First-principles data

According to HSE06, Cu3ZnW4O16 (P1) has a largest unsigned sphere-projected magnetic moment among copper sites of 0.78 Bohr magnetons.
At the r2SCAN level, Ge$_2$As$_2$O$_7$ (P$\bar{1}$) shows a theoretical E$_g$^dir of 4.36 eV.
At the r2SCAN level, Sn$_3$P$_4$ (C2/m) shows an optical dielectric constant (real part, 633 nm) of 9.5 and an ε″(633 nm) of 21.
According to r2SCAN+U, Y2FeIrO7 (Imma) has a closest Ir–O contact distance of 1.95 Å, a closest Fe–O contact distance of 2.00 Å and a closest Y–O contact distance of 2.19 Å.
According to r2SCAN, AgMg$_5$O$_6$ (C2/m) has a K/G of 1.57, a longitudinal wave velocity of 8.01 km s⁻¹, a v$_t$ of 4.70 km s⁻¹, an average sound velocity of 5.21 km s⁻¹, a Debye temperature of 721 K and a minimum lattice thermal conductivity of 2.1 W/m-K.
At the r2SCAN level, Y3MgZn8 (R3m) shows an absorption cross section per unit volume of a small sphere in water from 400 to 700 nm of 19 μm²/μm³ and an absorption cross section per unit volume of a small sphere in water from 700 to 1350 nm of 3.9 μm²/μm³.
At the r2SCAN+U level, La$_2$MgWO$_6$ (P$\bar{1}$) shows a W-projected spin moment magnitude from a calculation with spin-orbit coupling of 0.87 Bohr magnetons.
According to r2SCAN+rVV10, BaPdTe (I41md) has a mean atomic volume of 29.1 Å³/atom.
At the r2SCAN level, Rh$_4$AsP (R$\bar{3}$m) shows an optical dielectric constant (real part, 633 nm) of 1.4 and an ε″(633 nm) of 16.
At the r2SCAN level, CaPdSn$_2$ (Cmcm) shows a Ca 3d projected DOS at the Fermi level (states/eV per Ca atom) of 0.27, a Pd 4d projected DOS at the Fermi level (states/eV per Pd atom) of 0.15, a Sn 5s projected DOS at the Fermi level (states/eV per Sn atom) of 0.067 and a Sn 5p projected DOS at the Fermi level (states/eV per Sn atom) of 0.29.
According to r2SCAN+SOC, Cs3Ge2Br4Cl3 (Imm2) has a SOC-induced valence-band spin splitting of 0.00 meV, a linear-in-k valence-band spin-splitting parameter of 0.23 eV Å, a spin splitting of the conduction band of 22 meV and a spin-splitting parameter α of the conduction band of 0.49 eV Å.
At the r2SCAN+rVV10 shifted to the HSE06 gap level, Zn$_2$BeCl$_6$ (C2/c) shows a n$_∞$ of 1.72, an electronic part of the relative permittivity (ε$_{el}$) of 2.94, a n(589 nm) of 1.74, a birefringence Δn at long wavelengths of 0.029, a Δn at 589 nm of 0.030 and a V$_d$ of 46.